BaCo2Mn2O8 (C2/m, No. 12) by r2SCAN+U → shear modulus 48 GPa, Young's modulus E 123 GPa
Cu5HgSe4Sn2Te4 (P-42m, No. 111) by DFT (r2SCAN) → shear modulus 21 GPa, Young's modulus E 55 GPa
ordered Li3Sn0.5Ge0.5Sb3Te7 (R3, No. 146) by DFT (r2SCAN) → shear modulus 18 GPa, Young's modulus E 43 GPa
AlB6Mg2 (P6/mmm, No. 191) by DFT (r2SCAN) → shear modulus 133 GPa, Young's modulus E 317 GPa
Al3LaO6 (C2/m, No. 12) by DFT (r2SCAN) → shear modulus 85 GPa, Young's modulus E 215 GPa
Ga4GeNa16Te12 (I23, No. 197) by DFT (r2SCAN) → shear modulus 8 GPa, Young's modulus E 21 GPa
CsNiO2 (Pbca, No. 61) by r2SCAN+U → shear modulus 27 GPa, Young's modulus E 72 GPa
Al3CuRh (P3m1, No. 156) by DFT (r2SCAN) → shear modulus 83 GPa, Young's modulus E 206 GPa